r²SCAN+rVV10 gives hexagonal SrCuAs (0001)/rhombohedral Sb$_{2}$TeSe$_{2}$ (0001) a work of separation of 0.903 J/m² and a shortest distance across of 3.37 Å.
r²SCAN+rVV10 predicts that tetragonal Mo$_{5}$Ge$_{3}$ (110)/monoclinic HfO$_{2}$ (10-1) has a shortest distance across of 1.97 Å and an interface dipole of 0.935 eV.
r²SCAN+rVV10 gives face-centered cubic Pd (100)/orthorhombic Sr$_{2}$Nb$_{2}$O$_{7}$ (010), fit 2 a shortest distance across of 2.21 Å and an interface dipole of 1.31 eV.
r²SCAN+rVV10 gives hexagonal Nb$_{4}$AlC$_{3}$ (0001)/hexagonal MoS$_{2}$ (0001) (remark: this method failed a lab check: work of separation) a work of separation of 1.98 J/m².
r²SCAN+rVV10 with HSE06 band edges predicts that tetragonal Zn$_{3}$P$_{2}$ (101)/rhombohedral KHoS$_{2}$ (0001) (remark: 4f levels left out) has a valence offset (film less substrate) of 0.0929 eV and a conduction offset (film less substrate) of -1.92 eV.
r²SCAN+rVV10 predicts that rhombohedral KNdTe$_{2}$ (0001)/rhombohedral Al$_{2}$O$_{3}$ (0001) has a work of separation of 0.830 J/m², a shortest distance across of 2.45 Å and an interface dipole of -2.02 eV.
r²SCAN+rVV10 with HSE06 band edges predicts that cubic CaSe (100)/tetragonal Ca$_{2}$ZnN$_{2}$ (001) has a valence offset (film less substrate) of -1.42 eV and a conduction offset (film less substrate) of -0.170 eV.
r²SCAN+rVV10 predicts that P212121 Ag2SiO3(001) on Fm-3m Li3Sb(100) has a work of separation of 2.34 J/m², a shortest distance across of 1.80 Å and an interface dipole of 2.12 eV.
r²SCAN+rVV10 with HSE06 band edges gives cubic CdTe (110) contacted by orthorhombic Hf$_{3}$AlN (010) (remark: this method failed a lab check: a barrier's change between two metals on one substrate) an electron barrier of 0.196 eV and a hole barrier of 1.09 eV.
r²SCAN+rVV10 with HSE06 band edges gives monolayer Mo$_{0.5}$W$_{0.5}$S$_{2}$ stacked on monolayer ZrSeS an electron barrier from the lower sheet into the upper of 0.828 eV.
r²SCAN+rVV10 with HSE06 band edges gives tetragonal PrOCl (001)/cubic CaSe (100) (remark: 4f levels left out) a valence offset (film less substrate) of -2.15 eV and a conduction offset (film less substrate) of 0.894 eV.
r²SCAN+rVV10 gives LaOCl on GeSe a binding energy of 13.6 meV/Å², a spacing of 3.28 Å and an interface dipole of -0.124 eV.
HSE06+SOC gives the junction between InGaP (93.75% In) and AlAs grown on AlAs(001) an electron barrier from the first layer into the second of 0.324 eV, a hole barrier from the first layer into the second of 0.217 eV, a calculated first layer's gap of 1.45 eV and a calculated second layer's gap of 1.99 eV.
r²SCAN+rVV10 gives cubic Xe (110)/tetragonal ZnSnAs$_{2}$ (110) a work of separation of 0.206 J/m², a shortest distance across of 3.63 Å and an interface dipole of -0.451 eV.
r²SCAN+rVV10 gives In (101) bonded to Sr-terminated SrHfO$_{3}$ (010) (remark: this method failed a lab check: a work of adhesion's change between two substrates) a work of separation of 0.700 J/m², a work of adhesion (at most twice the metal's surface energy) of 0.702 J/m² and a contact angle of 69.0 degrees.
r²SCAN+rVV10 gives Immm Rb2PtS2(011) on F-43m BeSe(111)A, fit 3 a work of separation of 0.698 J/m², a shortest distance across of 2.22 Å and an interface dipole of -3.06 eV.
r²SCAN gives the (120) surface of La3AlGe in Pmc21 a surface energy of 0.92 J/m2.
r²SCAN+rVV10 with HSE06 band edges gives bixbyite Ho$_{2}$O$_{3}$ (110)/cubic ZnS (110) (remark: 4f levels left out) a valence offset (film less substrate) of -1.66 eV and a conduction offset (film less substrate) of 0.476 eV.
r²SCAN+rVV10 predicts that Au (110)/ML PbI$_{2}$ has a unrelaxed work of separation of 0.460 J/m², a spacing of 2.68 Å, a work function of the contact of 5.05 eV and a change of vacuum level on adding the sheet of -0.716 eV.
HSE06+SOC gives the junction between AlSb and InSb grown on InAs$_{0.4375}$Sb$_{0.5625}$(001) an electron barrier from the first layer into the second of -0.623 eV, a hole barrier from the first layer into the second of -0.469 eV, a calculated first layer's gap of 1.21 eV and a calculated second layer's gap of 0.116 eV.
r²SCAN+rVV10 gives body-centered cubic Li (100)/MgCu2-type ZrW$_{2}$ (100) a work of separation of 2.49 J/m², a shortest distance across of 2.71 Å and a contact potential of -1.08 eV.
r²SCAN+rVV10 with HSE06 band edges gives Pnma SrZrO3(001) on F-43m LiAlGe(110) a valence offset (film less substrate) of -4.81 eV and a conduction offset (film less substrate) of 0.170 eV.
r²SCAN+rVV10 with HSE06 band edges gives P-3m1 ThCu2P2(10-11) on P63/mmc MoTe2(0001), fit 2 a valence offset (film less substrate) of 0.918 eV and a conduction offset (film less substrate) of 0.0588 eV.
r²SCAN+rVV10 predicts that orthorhombic YCuS$_{2}$ (100)/hexagonal ZnS (10-10) has a work of separation of 0.594 J/m², a shortest distance across of 2.33 Å and an interface dipole of -0.0275 eV.